SnO2 (P42/mnm) doped on the Sn site at an atomic ratio Te/(Te+Sn) of 4.17% (1.1×10²¹ cm⁻³), periodic array of neutral dopants, at the undoped r2SCAN lattice, no spin-orbit coupling by r²SCAN (remark: not checked against measurements; one dopant per cell can't show mixed charge states) → free-carrier-to-dopant ratio n_free/N_dop (carriers in host bands) 0.00
InAs (F-43m) with Y on 3.12% of the In sites (5.6×10²⁰ cm⁻³), periodic array of neutral dopants, at the undoped r2SCAN+rVV10 lattice, no spin-orbit coupling by TASK on r2SCAN geometries (remark: not checked against measurements) → free-carrier-to-dopant ratio n_free/N_dop (carriers in host bands) 0.00
MgZnO2 (Pmc21) with Mo on 6.25% of the Zn sites (1.3×10²¹ cm⁻³), ordered alloy, periodic array of neutral dopants, at the undoped r2SCAN lattice, site symmetry 1, no spin-orbit coupling by TASK on r2SCAN geometries (remark: not checked against measurements; another form is close in energy, and other methods may prefer it; one dopant per cell can't show mixed charge states) → free-carrier-to-dopant ratio n_free/N_dop (carriers in host bands) 0.00